Computed values

4H-SiC, O dopant on a C site, 4H polytype, charge +1, spin 1/2, on the hexagonal site of C, about Cs symmetry / PBEsol on HSE06 geometries / net spin on all the C atoms: 0.23 electrons / net spin on all the O atoms: 0.10 electrons / net spin on all the Si atoms: 0.67 electrons